DFT results

Mg2RhCu3 [R-3m], (01-12) surface by r2SCAN+rVV10 -> γ_surf 1.70 J/m²
PtBiSb [P213] by DFT-PBEsol -> net magnetic moment μ 0.00 μB per atom